DFT results

Formula & Case & Theory & Remark & Mean O 1s binding energy shift in the initial-state approximation, relative to the same atoms without the defect [eV] \\
\hline
amorphous indium gallium oxide with an atomic In:Ga ratio of 1:5 & 12 non-hydroxyl O atoms (those within 4 Å of the defect) at interstitial H (charge -1; as a hydroxyl; nearest metals Ga at 2.5 Å, In at 2.7 Å, Ga at 2.7 Å, Ga at 2.9 Å and Ga at 2.9 Å) & r2SCAN & not checked against measurements; a learned potential made the glass; metals trap two of the electrons, and in HSE06 such forms are almost never as stable as charge +1; without the cell's charged background, about 0.2 eV higher per unit of positive charge & -0.02 \\
amorphous Ga-Zn oxide (Ga:Zn = 5:1) & 10 O atoms (those within 4 Å of the defect) at an O vacancy (charge 0; the missing O was bonded to 2 Ga and 1 Zn; nearest metals Ga at 1.4 Å, Ga at 1.6 Å, Zn at 2.3 Å, Ga at 2.8 Å and Ga at 3.2 Å) & r2SCAN & not checked against measurements; a learned potential made the glass & 0.04 \\
a-InGaZnO (In:Ga:Zn = 3:1:1) & 12 O atoms (those within 4 Å of the defect) at an O vacancy (charge +2; the missing O was bonded to 2 In, 1 Ga and 1 Zn; nearest metals Zn at 2.3 Å, In at 2.5 Å, In at 2.7 Å, Ga at 2.9 Å and In at 3.1 Å) & r2SCAN & not checked against measurements; a learned potential made the glass; without the cell's charged background, about 0.2 eV higher per unit of positive charge & 0.20 \\